Computed values

At the PBEsol level, cubic MgAuCuGa (F-43m) shows a formation energy from the elements of -0.27 eV/atom.

At the mBEEF level, tetragonal YScSi (P4/nmm) shows a formation energy from the elements of -0.70 eV/atom.

According to r2SCAN, tetragonal CaPdAlSi₂ (I-4m2) has a formation energy from the elements of -0.66 eV/atom.

Experimentally, GaP (cubic, F-43m) has a formation enthalpy of -102.5 kJ/mol (298 K). According to HSE06, GaP (Pa-3) (remark: doubtful: it includes the strain energy of another functional's geometry) has a formation energy from the elements of -0.33 eV/atom.

At the SCAN level, monoclinic ordered LiGaSe₁.₅Te₀.₅ (C2) (remark: doubtful: it includes the strain energy of another functional's geometry) shows a formation energy from the elements of -0.92 eV/atom.

According to MACE-MPA-0 (machine-learned potential), tetragonal Sc₈Zr₂ZnIn (I4/mmm) has a formation energy from the elements of -0.11 eV/atom.

According to r2SCAN+D3(BJ), rhombohedral Ba₃Lu₄O₉ (R3) has a formation energy from the elements of -3.54 eV/atom.

At the AM05 level, tetragonal TaGa₂ (P4/mmm) shows a formation energy from the elements of -0.02 eV/atom.

At the MACE-MPA-0 (machine-learned potential) level, rhombohedral Mo₂TaVC₄ (R-3m) shows a formation energy from the elements of -0.20 eV/atom.

At the PET-OMAD-S (machine-learned potential) level, In3P2As (P3m1) shows a formation energy from the elements of -0.20 eV/atom.

Measurements on CoSi2 (CaF2 type, Fm-3m) find a formation enthalpy of -23.6 kcal/mol (298 K). According to r2SCAN, tetragonal CoSi₂ (I4/mcm) has a formation energy from the elements of -0.21 eV/atom.

According to AM05, rhombohedral Ti₂V₃Pd (R-3m) has a formation energy from the elements of -0.17 eV/atom.